(0001) face of beta-Si₃N₄ bearing 6.0 NH₂ and 6.0 NH species per square nanometre, W atom (in C8H20N3W; bonded to 3 N, and to N of the surface) of the adsorbed product of the step N-W(NtBu)2(NMe2)* + NH3 → N-W(NtBu)2(NH2)* + HNMe2 (earlier: W(NtBu)2(NMe2)2 binds at N-H and loses NMe2 as HNMe2), θ = 0.67 nm⁻² by PBEsol ΔSCF on r2SCAN+rVV10 geometries (remark: not checked against measurements; the product may have lower forms; less sure for a transition metal in a compound) → core-level W 4f7/2 binding-energy shift (relative to W bonded to 4 N in gaseous W(NtBu)2(NMe2)2) -0.70 eV